DFT results

Pb2SiGe3 in Imm2 by DFT (PBEsol) -> energy of formation 0.25 eV/atom
CdSnN2 in I-42d, on the lattice of CdGeN2 by WC (remark: without LO-TO splitting) -> top optical phonon 777 cm-1
Rb$_{2}$VF$_{4}$ in I4/mmm, tetragonal, (001) in-plane biaxial strain of +0.5% by MACE-MPA-0+D3(BJ) (machine-learned potential) -> highest zone-centre vibration of the computed cell 459.4 cm⁻¹, energy relative to the unstrained cell 0.309 meV/atom, mean in-plane stress, positive in tension 0.542 GPa
calcium peroxide in Pa-3, cubic by PET-OMat-S (machine-learned potential) -> volume 13.6 Å³/atom
Mg$_{2}$Zn$_{2}$S$_{3}$Se in P3m1, trigonal by HSE12s -> calculated band gap 3.09 eV
NaCuC$_{2}$ in P4/mmm, tetragonal, +1% [100] uniaxial strain by DFT (PBEsol) -> calculated smallest direct gap 0.911 eV
SrHN in Pnma by PET-MAD-S 1.6 (machine-learned potential) -> energy of formation -0.82 eV/atom
Hf$_{5}$Cd in P4/mmm, tetragonal, -1% [100] uniaxial strain by DFT (PBEsol) -> volume 21.2 Å³/atom
WPt$_{5}$ in P-62m, hexagonal, +3% [1-100] uniaxial strain by SevenNet-0 (machine-learned potential) -> volume 15.8 Å³/atom
Y3SeS2 in P-3m1 by DFT (PBEsol) -> volume 21.2 Å³/atom
ZnCdP$_{4}$ in Pc, monoclinic by DFT (PBEsol) -> transverse speed of sound in a polycrystal 3.005 km/s, elastic Debye temperature 361.3 K
RuAu in P-3m1, trigonal by BEEF-vdW -> density of states within about 0.2 eV of the Fermi level 0.848 states/eV per atom, mean Fermi velocity 4.406 10⁵ m/s, Drude plasma energy (mean over directions) 5.806 eV, Drude plasma energy (in the basal plane) 6.634 eV, Drude plasma energy (along c) 3.618 eV, resistivity times mean free path, ρλ (mean over directions) 8.021 10⁻¹⁶ Ω m²